DFT (r2SCAN) run on In3GaP4 (P-43m) finished: density-of-states mass of the electrons = 0.09 mₑ, density-of-states mass of the holes = 1.68 mₑ, static permittivity = 12.6